DFT results

Formula; Space group; System; Method; Remark; Result
wurtzite SiC; -; rhodium dopant on a silicon site (Rh_Si), 1/36 substitution; DFT (r2SCAN); -; "a-axis length 3.085 Å; cell parameter along the c axis 5.053 Å; average distance from the dopant site to its 4 nearest neighbors 2.018 Å; ΔV/V (per-atom volumes) 0.731 %"
triclinic Pt4SeS5Te2; P1; -; r²SCAN+D3(BJ); -; "electronic density of states near the Fermi level (within about 0.4 eV) 0.201 states/eV per atom; energy of mixing ΔE_mix (reference states: Pt2Se3Te and Pt2S3Te, both in space group Cm) 4.593 meV atom⁻¹"
CoCu4Al5; C2/m; -; SevenNet-0 (machine-learned potential); -; "G_VRH 34.28 GPa; VRH Young's modulus 92.92 GPa; VRH Poisson's ratio 0.355; longitudinal wave velocity of the polycrystalline aggregate 5.294 km s⁻¹; polycrystalline shear wave velocity 2.508 km s⁻¹; elastic Debye temperature θD 351.5 K"
Fe2PVO7; -; (010) film, about 8 Å thick ({11-20} on the underlying hexagonal axes), with S for the outermost O; HISS; -; calculated E_gap 2.12 eV
YPdZn4; F-43m; Zr substituting for Y, 1 in 4; r²SCAN+SOC; -; electronic density of states near the Fermi level (within about 0.4 eV) 0.502 states/eV per atom
hexagonal Ni6Ge2Si(10-10) slab; P-62m; t_film = 5.6 Å; optPBE-vdW; -; vacuum work function 4.97 eV
ScCo4Sn2Ge4; I-42m; -; DFT-PBEsol; without LO-TO splitting; highest Γ-point phonon frequency 330 cm-1
hexagonal Ga3RhSc2; P63/mmc; cadmium dopant on a gallium site (Cd_Ga), 1/18 substitution; MACE-MPA-0 (machine-learned potential); -; energy of substitution 1.21 eV
tetragonal ZnAg2SiO4(100) slab; I-4; t_film = 4.9 Å; MS0; doubtful: it includes the strain energy of another functional's geometry; specific surface energy 0.59 J/m²
monoclinic In4TeSe2S; Pm; tin dopant on an indium site (Sn_In) (site 4 of 8), 1/16 substitution; HSE06+D3(BJ); -; energy of substitution 1.45 eV
Zr5Ti4Ir4; I4/m; (101) surface, 11.9 Å film; DFT (r2SCAN); -; specific surface energy 2.02 J/m²
Si2Te; -; sheet; TASK; -; VBM depth below vacuum 4.05 eV